{"formula": "amorphous InGaZnO4 (cooled at 270 K/ps)", "case": "Ga atom (bonded to 4 O; 3.41 Å from the defect) at interstitial H (charge -1; as a hydroxyl; nearest metals Zn at 2.5 Å, Ga at 2.8 Å, In at 2.9 Å, Zn at 3.0 Å and Ga at 3.1 Å)", "xc": "LAK on r²SCAN geometries", "remark": "such values missed their lab check; a learned potential made the glass; metals trap two of the electrons, and in HSE06 such forms are almost never as stable as charge +1; includes a lasting rearrangement of the glass", "nuclear quadrupole coupling constant C_Q of ⁷¹Ga [MHz]": 27.6}
{"formula": "amorphous Ga-Zn mixed oxide with a molar Ga-to-Zn ratio of 2:1", "case": "Ga atom (bonded to 4 O; 3.52 Å from the defect) at an O vacancy holding one H (charge +1; as H on metal; the missing O was bonded to 3 Ga; nearest metals Ga at 1.8 Å, Ga at 2.0 Å, Ga at 2.3 Å, Zn at 3.2 Å and Ga at 3.3 Å)", "xc": "HSE06 on r²SCAN geometries", "remark": "such values missed their lab check; a learned potential made the glass", "nuclear quadrupole coupling constant C_Q of ⁷¹Ga [MHz]": 20.5}